First-principles data

With r2SCAN shifted to the HSE06 gap, we obtain for Na₃Y₂PuO₆ [#12] a refractive index approximately perpendicular to (001) at a wavelength of 589 nm of 1.79, a refractive index for 589 nm light polarised at an angle of 31° to the b-axis of 1.95 and a refractive index at 589 nm for light polarized at 31° to a of 1.96.
With r2SCAN+U+rVV10 shifted to the HSE06 gap, we obtain for CdMnBr₄ [#10] a n (E ∥ a, λ = 589 nm) of 1.99, a refractive index along the b axis at 589 nm of 2.04 and an index of refraction for c-polarized light (589 nm) of 2.04.
With r2SCAN+U shifted to the HSE06 gap, we obtain for TlFeW2O8 [P-3m1] a refractive index for 589 nm light polarised normal to the c axis of 1.99 and an index of refraction for c-polarized light (589 nm) of 2.02.
Calculations on CaPr₂B₁₀O₁₉ [#5] with r2SCAN shifted to the HSE06 gap yield a refractive index along the b axis at 589 nm of 1.68, a refractive index at 589 nm for light polarized at 39° to a of 1.69 and a refractive index n for 589 nm light polarised at 41° to the c axis of 1.74.
With r2SCAN+rVV10 shifted to the HSE06 gap, we obtain for Rb₂TiSeS₂ [#2] a refractive index at 589 nm for light polarized at 11° to a of 2.01, a refractive index n for 589 nm light polarised at 44° to the c axis of 2.26 and a refractive index for 589 nm light polarised at an angle of 44° to the b-axis of 2.31.
Calculations on RbAgCeCl₆ [#163] with r2SCAN+rVV10 shifted to the HSE06 gap yield a refractive index for 589 nm light polarised normal to the c axis of 2.40 and an index of refraction for c-polarized light (589 nm) of 1.85.
With r2SCAN shifted to the HSE06 gap, we obtain for Na₇H₅O [#63] a n (E ∥ a, λ = 589 nm) of 1.66, a refractive index along the b axis at 589 nm of 1.70 and an index of refraction for c-polarized light (589 nm) of 1.71.
Calculations on Ba₂NpO₂N₂ [#139] with r2SCAN shifted to the HSE06 gap yield a refractive index for 589 nm light polarised normal to the c axis of 2.81 and an index of refraction for c-polarized light (589 nm) of 2.47.
Calculations on YHAt₂ [#194] with r2SCAN shifted to the HSE06 gap + spin-orbit coupling yield a refractive index for 589 nm light polarised normal to the c axis of 2.79 and an index of refraction for c-polarized light (589 nm) of 2.76.
Calculations on C₁₃H₁₈N₄O₃ [#15] with r2SCAN+rVV10 shifted to the HSE06 gap yield a refractive index along the b axis at 589 nm of 1.61, a refractive index n for 589 nm light polarised at 15° to the c axis of 1.74 and a refractive index at 589 nm for light polarized at 19° to a of 1.81.
Calculations on CH7ClCuN2O6 [Pnma] with r2SCAN+rVV10 shifted to the HSE06 gap yield a n (E ∥ a, λ = 589 nm) of 1.61, a refractive index along the b axis at 589 nm of 1.58 and an index of refraction for c-polarized light (589 nm) of 1.63.
Calculations on Ti₇Cl₁₆ [#14] with r2SCAN+U shifted to the HSE06 gap yield an index of refraction for c-polarized light (589 nm) of 1.13, a refractive index along the b axis at 589 nm of 1.81 and a refractive index at 589 nm normal to the bc plane of 1.98.
With r2SCAN+U shifted to the HSE06 gap, we obtain for YMnAlO₅ [#55] a n (E ∥ a, λ = 589 nm) of 2.11, a refractive index along the b axis at 589 nm of 2.24 and an index of refraction for c-polarized light (589 nm) of 2.19.
With r2SCAN+rVV10 shifted to the HSE06 gap, we obtain for CaMg₅Sb₄ [#164] a refractive index for 589 nm light polarised normal to the c axis of 3.84 and an index of refraction for c-polarized light (589 nm) of 4.33.
With r2SCAN+rVV10 shifted to the HSE06 gap, we obtain for (N₂H₅)₂(C₆O₄Cl₂) [#14] a refractive index n for 589 nm light polarised at 23° to the c axis of 1.74, a refractive index along the b axis at 589 nm of 1.81 and a refractive index at 589 nm for light polarized at 12° to a of 2.37.
With r2SCAN shifted to the HSE06 gap, we obtain for BiNbO4 [P-1] a refractive index for 589 nm light polarised at an angle of 33° to the b-axis of 2.40, a refractive index n for 589 nm light polarised at 43° to the c axis of 2.40 and a refractive index at 589 nm for light polarized at 23° to a of 2.47.